First-principles data

Q: What does r2SCAN+rVV10 give for K2CeHo2S6 (C2/m)?
A: The number of electrons in occupied 3p states per K atom is 6.0, the occupied K 3p band center relative to the valence band maximum is -12.50 eV, the number of electrons in occupied 5d states per Ce atom is 2.1, the number of electrons in occupied 4f states per Ce atom is 1.0, the occupied Ce 4f band center relative to the valence band maximum is -0.50 eV and the number of electrons in occupied 5d states per Ho atom is 1.8.